Calculated properties

| Formula | Symmetry | Theory | Principal component of the electric field gradient at the gold site [×10²¹ V/m²] | Gold electric field gradient (EFG) asymmetry parameter |
|---|---|---|---|---|
| AuCo$_2$Hf$_5$ | #140 | r2SCAN meta-GGA | 3.63 | 0.00 |